When bulk PbSe (rocksalt, Fm-3m) is measured, the smallest direct gap is 0.29 eV (300 K). According to HSE06@PBE, the (001) surface of rock-salt PbSe (Fm-3m) (9.2 Å film) has a theoretical direct gap Eg,dir of 1.080 eV. In the lab, bulk LiGaSe2 (Pna21) shows a band gap of 3.34 eV (single crystal, 298 K). According to DFT (PBEsol), the (11-20) surface of rhombohedral LiGaSe2 (R3m) (16.2-Å-thick slab) has a theoretical direct gap Eg,dir of 0.621 eV. According to DFT (PBE), the (010) surface of Cs6InAs3 (P21/m) (6.5 Å film) has a theoretical direct gap Eg,dir of 0.284 eV. According to DFT (PBE), the (110) surface of tetragonal Sc3Y2N5 (I4/mmm) (4.7-Å-thick slab) has a theoretical direct gap Eg,dir of 0.509 eV.